r2SCAN+rVV10 predicts that PtCuAl<sub>3</sub> (P3m1) has an upper d-band edge (occupied states) of -3.04 eV.
DFT (r2SCAN) predicts that MgPtSn2 (Fm-3m) has an upper d-band edge (occupied states) of -1.81 eV.